DFT results

Task: estimate the HSE06 result for F on the N site paired with Mn on the Ga site in gallium(III) nitride (GaN) (charge -1, spin 5/2, about C1 symmetry, nucleus: Ga with 3 N at 1.96 to 2.03 Å and 1 F at 2.13 Å, 3.17 Å from the atom with the most spin).
Answer: ⁶⁹Ga quadrupole coupling constant 23.8 MHz, asymmetry parameter η 0.47, net unpaired spin inside the atomic Voronoi polyhedron 0.029 electrons, PAW-sphere s spin population of the atom 0.007 electrons, p-orbital spin population in the atom's PAW sphere 0.008 electrons and d-orbital spin population in the atom's PAW sphere 0.002 electrons